Simulation summary

* trigonal FrKNaSb [#164]: HSE06 calculated minimum direct energy gap 0.693 eV, isotropic shear modulus μ (Hill approximation) 6.23 GPa, modulus of elasticity (Hill average) 14.96 GPa, C11 27.12 GPa, C12 7.74 GPa, C13 5.61 GPa
* HfZr2TiO8 [C222], -1.5% biaxial strain in the (010) plane: PBEsol (remark: without LO-TO splitting) highest-frequency Γ mode without LO–TO splitting 834 cm^-1
* rhombohedral Ti₇Pb₄ [#166]: PBEsol average volume per atom 19.2 Å³ per atom
* orthorhombic Ga₅AlN₆ [#25]: r2SCAN isotropic shear modulus μ (Hill approximation) 114.6 GPa, modulus of elasticity (Hill average) 288.5 GPa, Poisson's ratio from the Hill-averaged bulk and shear moduli 0.258, calculated Vickers hardness (empirical relation) 17.31 GPa, longitudinal wave speed c_L in a polycrystal 7.890 km s⁻¹